Computed values

With r2SCAN+rVV10, we obtain for rhombohedral GaBAsP in R3m, No. 160 a lowest optical phonon frequency at Γ (imaginary shown as negative) of 105.0 cm-1.